{"formula": "tetragonal AgHf", "sg": "P4/nmm, no. 129", "case": "(001) surface, 13.1 Å thick film", "xc": "r2SCAN+SOC", "work function [eV]": 4.3}
{"formula": "Ti3MoAl2", "sg": "P-3m1", "case": "(10-10) surface, 3.9 Å film", "xc": "HSE06 hybrid DFT", "work function [eV]": 4.1}
{"formula": "cubic AgAuMg₂", "sg": "Fm-3m, no. 225", "case": "(110) surface, 9.2 Å thick film", "xc": "TM", "work function [eV]": 4.1}
{"formula": "FeNi", "case": "slab cut parallel to the (110) plane, ~10 Å thick ({110} of the parent cubic lattice), outermost Fe replaced by Mn", "xc": "DFT (PBEsol)", "work function [eV]": 4.1}
{"formula": "CdI₂", "case": "tellurium at the iodine position in a sheet, 1 in every 24 substituted", "xc": "r2SCAN meta-GGA", "work function [eV]": 6.2}
{"formula": "fcc Ni", "case": "(110) surface, 4.9 Å thick film", "experimental value": "work function 5.04 eV (fcc, single crystal, (110) face, photoemission)", "xc": "DFT (PBEsol)", "work function [eV]": 4.6}
{"formula": "S₃SeSnTi", "case": "neutral sulfur vacancy defect (site 2 of 3) in a sheet, 36-site supercell", "xc": "HSE06 hybrid DFT", "remark": "doubtful", "work function [eV]": 5.6}
{"formula": "hexagonal GeHf₄N₂P", "sg": "P-6m2, no. 187", "case": "(11-20) surface, 8.2 Å thick film", "xc": "r2SCAN meta-GGA", "work function [eV]": 3.5}
{"formula": "trigonal Al₆CoCu₂Rh", "sg": "P3m1, no. 156", "case": "(11-20) surface, 6.1 Å thick film", "xc": "DFT (PBEsol)", "work function [eV]": 4.7}
{"formula": "tetragonal IrMo", "sg": "P4/mmm, no. 123", "case": "(110) surface, 9.7 Å thick film", "xc": "r2SCAN meta-GGA", "work function [eV]": 4.6}
{"formula": "MoCr4", "sg": "I4/m", "case": "(110) surface, 9.1 Å film", "xc": "HSE06 hybrid DFT", "work function [eV]": 3.8}
{"formula": "tetragonal Ba₃O₆Ti₂", "sg": "I4/mmm, no. 139", "case": "(101) surface, 11.7 Å thick film", "xc": "DFT (PBEsol)", "work function [eV]": 1.7}